Simulation summary

- theta-Al2O3 [C2/m], vacancy of O next to interstitial H: r²SCAN (remark: the atom fills the vacancy) (3+/+) CTL above the VBM 0.94 eV, (+/-) CTL above the VBM 4.61 eV
- alpha-triphosphorus pentanitride [C2/c], C replacing N (CN), site 8f at 0.14 0.36 0.9: DD-RSH-CAM (+/0) CTL above the VBM 0.15 eV, donor ionization energy (+/0) 6.27 eV, acceptor ionization energy (0/-) 2.41 eV, (0/-) CTL below the CBM 4.01 eV